DFT results

r²SCAN+U gives CoO (space group P42/mmc) a maximum altermagnetic spin splitting of 1.40 eV, an average altermagnetic spin splitting of 0.305 eV and an energy by which the lowest altermagnetic ordering is favored over its best non-AM competitor of 20.3 meV per magnetic atom.